Calculated properties

With RPBE, we obtain for ordered Ge₀.₇₅Sn₀.₂₅ in P3m1 a DOS within ~0.2 eV of EF of 0.077 states/eV per atom.